Within r2SCAN+rVV10, a loss peak (mostly the O-H stretch of OH bonded to Hf; the higher in wavenumber of 2 such) in the infrared difference spectrum (after less before, reacting groups only, field normal to the surface, 20 cm-1 line width) of the step Hf-O-H* + SiH3(NiPr2) → Hf-O-SiH3* + HNiPr2 (earlier: HfCl4 binds at O-H and loses Cl as HCl, then H2O replaces the grafted group's Cl with OH, releasing HCl (three times)) on hydroxylated (101) face of α-cristobalite SiO₂ with 4.9 OH nm⁻² present as single silanols (supercell cross-section 1.6 nm²) (remark: not checked against measurements; the product may have lower forms) is found to have a decrease in IR intensity per cell (single-line equivalent, matched by peak height) of 100 km/mol.